DFT results

compound, space group, system, functional, pair binding energy for (La_Hf-La_Hf)^{-2} formed from La_Hf^{-1} + La_Hf^{-1} (> 0 is attractive) [eV]
monoclinic HfO2, P21/c, La on Hf's site next to La on Hf's site, r²SCAN, -0.05